cubic KSrHgBi (No. 216) by r2SCAN+rVV10 -> first-neighbor distance r(K–Bi) 3.52 Å, first-neighbor distance r(K–Hg) 3.52 Å, first-neighbor distance r(Sr–Hg) 3.52 Å
LiAlCr4S8 (F-43m) by DFT (r2SCAN) -> first-neighbor distance r(Al–S) 2.29 Å, first-neighbor distance r(Cr–S) 2.36 Å, first-neighbor distance r(Li–S) 2.36 Å